A Si atom (bonded to H and 3 C) of intact adsorbed SiHMe3 on bare anatase TiO2(101) (coverage 0.86 per nm²) was studied in r2SCAN on r2SCAN+rVV10 geometries, where its Si Bader charge (ground state) equals 2.77 e, its final-state partial charge on Si from Bader analysis, including the charge of the core hole equals 1.79 e and its core-hole-induced increase in the adsorbate's Bader electron count (overestimates CT) equals 0.10.
the gas-phase oxygen transfer Rh(hfac)(CO) + N2O → RhO(hfac)(CO) + N2 (hfac: hexafluoroacetylacetonate) was studied in transition-state theory with Eckart tunneling on ωB97M-V//ωB97X-D3(BJ) (remark: this method missed its lab check on rates; needs a change of spin, so may be far slower; a far lower saddle may exist), where its log10 per-collision reaction probability (singlet PES, HPL, 100 °C) equals -11.8, its log10 per-collision reaction probability (singlet PES, HPL, 200 °C) equals -10.1, its log10 per-collision reaction probability (singlet PES, HPL, 300 °C) equals -9.1 and its log10 per-collision reaction probability (singlet PES, HPL, 400 °C) equals -8.3.